We ran optB88-vdW on a neutral In vacancy (11-fold site) in BaPt4In6 (space group P-6m2) (33-atom cell, from the pure elements) (remark: doubtful: it includes the strain energy of another functional's geometry) and found that its formation energy E_f is 1.35 eV. We ran LDA on a nitrogen dopant on a boron site (N_B) (next to 5 B and 1 C) in boron carbide (B13C2) (1 out of 52) (remark: doubtful: it includes the strain energy of another functional's geometry) and found that its ΔE_sub is -0.47 eV.